{"compound": "Cu(PF3)⁺ + Cl + 2e⁻ channel in electron ionization of gaseous CuCl(PF3)", "method": "PBE0-D3(BJ)//ωB97X-D3(BJ)", "remark": "not checked against measurements", "thermochemical threshold at 0 K [eV]": 11.40}